formula; system; theory; remark; result
formation of cyclo[C(CH₂CH₃)CH₂CH₂CH₂CHCH]* and H* from cyclo[C(CH₂CH₃)CH₂CH₂CH₂CH₂CH]* on the Ru(0001) facet; -; harmonic transition-state theory on optB88-vdW//rev-vdW-DF2; the same calculation in rev-vdW-DF2 missed its lab check on barriers; "log10 of the forward rate constant in s⁻¹ (200 °C) 12.1; log10 of the forward rate constant in s⁻¹ (300 °C) 12.3; log10 of the forward rate constant in s⁻¹ (400 °C) 12.4; log10 of the backward rate constant in s⁻¹ (300 °C, per site at unit coverages) 6.7; log10 of the reaction probability per collision from the gas (300 °C) 0.0"
elementary step Ta(C₂H₄)I₄* + * → TaI₄* + C₂H₄* on Al-terminated Al₃Ta(110); -; harmonic transition-state theory on r2SCAN+rVV10//rev-vdW-DF2; the same calculation in rev-vdW-DF2 missed its lab check on barriers; "log10 of the forward rate constant in s⁻¹ (200 °C) 8.5; log10 of the forward rate constant in s⁻¹ (300 °C) 9.3; log10 of the forward rate constant in s⁻¹ (400 °C) 9.8; log10 of the backward rate constant in s⁻¹ (300 °C, per site at unit coverages) 2.8"
the reaction Mo(PF3)3* → Mo(PF3)2* + PF3* on Mo(110); -; harmonic transition-state theory on rev-vdW-DF2; "this method missed its lab check on barriers; the saddle is mainly another motion than the bond's breaking"; "log10 of the forward rate constant in s⁻¹ (200 °C) 9.1; log10 of the forward rate constant in s⁻¹ (300 °C) 9.8; log10 of the forward rate constant in s⁻¹ (400 °C) 10.3; log10 of the backward rate constant in s⁻¹ (300 °C, per site at unit coverages) 1.2"
dissociation step CH₃NC(CH₃)(O)NCH₃(ad) → MeC(NMe)2(ad) + O(ad) on Rh(111); Me-amd: N,N'-dimethylacetamidinate; harmonic transition-state theory on rev-vdW-DF2; this method missed its lab check on barriers; "log10 of the forward rate constant in s⁻¹ (200 °C) 8.5; log10 of the forward rate constant in s⁻¹ (300 °C) 9.4; log10 of the forward rate constant in s⁻¹ (400 °C) 10.0; log10 of the backward rate constant in s⁻¹ (300 °C, per site at unit coverages) -1.0"